{"compound": "Si2CN4", "space_group": "Aea2", "system": "Be on Si's site", "method": "DFT-r2SCAN", "remark": "this charge state isn't settled", "Q_Bader(Be), q = +2 [e]": 1.75}
{"compound": "ferroelectric LiTaO3", "space_group": "R3c", "system": "Be on Li's site", "method": "DFT-r2SCAN", "Q_Bader(Be), q = +1 [e]": 1.77}
{"compound": "galena (PbS)", "system": "Be substituting for Pb (Be_Pb)", "method": "r2SCAN+rVV10", "Q_Bader(Be), q = 0 [e]": 1.67}